DFT results

* TeSe in P4/mmm: PET-OMAD-S (machine-learned potential) (remark: without LO-TO splitting) highest phonon wavenumber at q = 0 (without LO–TO splitting) 137 1/cm
* PbGe2C in P3m1: LDA (remark: without LO-TO splitting) highest phonon wavenumber at q = 0 (without LO–TO splitting) 706 1/cm
* Co2Sr in Fd-3m: PBEsol (remark: without LO-TO splitting) highest phonon wavenumber at q = 0 (without LO–TO splitting) 181 1/cm
* Ni2PdPt in R3m: PET-OMat-S (machine-learned potential) (remark: without LO-TO splitting) highest phonon wavenumber at q = 0 (without LO–TO splitting) 273 1/cm
* Cu2TlSe2 in I4/mmm: PBEsol (remark: without LO-TO splitting) highest phonon wavenumber at q = 0 (without LO–TO splitting) 201 1/cm
* KBaZrNbO6 in F-43m: MACE-MPA-0 (machine-learned potential) (remark: without LO-TO splitting) highest phonon wavenumber at q = 0 (without LO–TO splitting) 791 1/cm
* BiNaF2Br2 in P4mm: SevenNet-l3i5 (machine-learned potential) (remark: without LO-TO splitting) highest phonon wavenumber at q = 0 (without LO–TO splitting) 263 1/cm
* PbMg2 in Fm-3m, biaxially strained by +0.75% in the (001) plane: PBEsol (remark: without LO-TO splitting) highest phonon wavenumber at q = 0 (without LO–TO splitting) 222 1/cm
* ReMoO6 in P4212: CHGNet 0.3.0 (machine-learned potential) (remark: doubtful; without LO-TO splitting) highest phonon wavenumber at q = 0 (without LO–TO splitting) 945 1/cm
* AlAuCu2 in Fm-3m, at p = 7.5 GPa: PBE (remark: without LO-TO splitting) highest phonon wavenumber at q = 0 (without LO–TO splitting) 249 1/cm
* W4Se7Te in P3m1, -1.2% biaxial strain in the (0001) plane: PBE+D3(BJ) (remark: without LO-TO splitting) highest phonon wavenumber at q = 0 (without LO–TO splitting) 306 1/cm
* KScTi2O6 in Amm2: SevenNet-0 (machine-learned potential) (remark: without LO-TO splitting) highest phonon wavenumber at q = 0 (without LO–TO splitting) 744 1/cm